Computed values

Within HSE06 + transition-state theory with a kT/h prefactor, a Si dangling bond (three O back bonds) near the interface of SiO<sub>2</sub> with the polar faces of 4H-SiC (4.6 Å into the amorphous SiO2 from interface 1, the Si face, (0001), of 4H-SiC against SiO2, total charge 0, reaction: Si-H + NH3 → Si-NH2 + H2) (remark: one path at one site in one model; an end point may not be fully relaxed; more than one step, with one saddle converged; not checked against measurements) is found to have a log10 k<sub>r</sub> (s⁻¹, ZPE-corrected, T = 125 °C) of -18.0 and a log10 k<sub>r</sub> (s⁻¹, ZPE-corrected, T = 400 °C) of -5.2.
A Si dangling bond (backed by three Si, a model of the Pb1 centre) near the interface of SiO2 on Si(001) (0.6 Å into the Si from interface 2, total charge 0, reaction: Si-H + NH3 → Si-NH2 + H2) was studied in r²SCAN + transition-state theory with a kT/h prefactor (remark: one path at one site in one model; an end point may not be fully relaxed; more than one step, with one saddle converged; not checked against measurements), where its log10 k<sub>r</sub> (s⁻¹, ZPE-corrected, T = 125 °C) equals -6.6 and its log10 k<sub>r</sub> (s⁻¹, ZPE-corrected, T = 400 °C) equals 1.6.
Within HISS + transition-state theory with a kT/h prefactor, regular silicon-oxygen bond near the interface of amorphous La<sub>2</sub>O<sub>3</sub> on amorphous SiO<sub>2</sub> (2.7 Å into the amorphous SiO2 from interface 1, total charge 0, reaction: Si-O + H2O → Si-OH + H-O) (remark: one path at one site in one model; more than one step, with one saddle converged; not checked against measurements) is found to have a log10 k<sub>r</sub> (s⁻¹, ZPE-corrected, T = 125 °C) of -10.8 and a log10 k<sub>r</sub> (s⁻¹, ZPE-corrected, T = 400 °C) of -0.9.
an S vacancy near the interface of amorphous Al2O3 on monolayer MoS2 (1.5 Å into the monolayer MoS2 from interface 1, total charge +1, reaction: H in the S vacancy → the vacancy + H on a nearby anion) was studied in HISS + transition-state theory with a kT/h prefactor (remark: one path at one site in one model; an end point may not be fully relaxed; the path dips below its end; not checked against measurements), where its log10 k<sub>r</sub> (s⁻¹, ZPE-corrected, T = 125 °C) equals -20.8 and its log10 k<sub>r</sub> (s⁻¹, ZPE-corrected, T = 400 °C) equals -6.8.
Within HISS + transition-state theory with a kT/h prefactor, regular O site near the interface between amorphous In<sub>3</sub>GaZn<sub>2</sub>O<sub>8</sub> and amorphous Al<sub>2</sub>O<sub>3</sub> on top of it (3.2 Å into the amorphous Al2O3 from interface 2, total charge +1, reaction: O-H → H on another O, sought towards the channel's middle) (remark: one path at one site in one model; the bonds that change differ from those named; the products have a lower arrangement; not checked against measurements) is found to have a log10 k<sub>r</sub> (s⁻¹, ZPE-corrected, T = 125 °C) of -0.4 and a log10 k<sub>r</sub> (s⁻¹, ZPE-corrected, T = 400 °C) of 5.2.
Within HSE06 + transition-state theory with a kT/h prefactor, an N dangling bond (backed by two Si) near the interface of Si3N4 on the polar faces of GaN (4.8 Å into the amorphous Si3N4 from interface 2, the N face, (000-1), of GaN against Si3N4, total charge 0, reaction: N• + H2 → N-H + H) (remark: one path at one site in one model; not checked against measurements) is found to have a log10 k<sub>r</sub> (s⁻¹, ZPE-corrected, T = 125 °C) of 6.1 and a log10 k<sub>r</sub> (s⁻¹, ZPE-corrected, T = 400 °C) of 9.1.
Within HSE06 + transition-state theory with a kT/h prefactor, an O vacancy near the interface of amorphous Al2O3 on amorphous InGa3Zn2O8 (2.6 Å into the amorphous InGa3Zn2O8 from interface 1, total charge +1, reaction: H in the O vacancy → the vacancy + H on a nearby anion) (remark: one path at one site in one model; the products have a lower arrangement; not checked against measurements) is found to have a log10 k<sub>r</sub> (s⁻¹, ZPE-corrected, T = 125 °C) of 3.7 and a log10 k<sub>r</sub> (s⁻¹, ZPE-corrected, T = 400 °C) of 7.7.
Within r²SCAN + transition-state theory with a kT/h prefactor, a-HfO<sub>2</sub>/a-In<sub>3</sub>GaZn<sub>2</sub>O<sub>8</sub> interface with a nearby oxygen vacancy (0.0 Å into the amorphous HfO2 from interface 2, total charge 0, reaction: the O vacancy + H2 → 2 H on its cations) (remark: one path at one site in one model; may include a change elsewhere in the stack; an end point may not be fully relaxed; not checked against measurements) is found to have a log10 k<sub>r</sub> (s⁻¹, ZPE-corrected, T = 125 °C) of 5.2 and a log10 k<sub>r</sub> (s⁻¹, ZPE-corrected, T = 400 °C) of 8.6.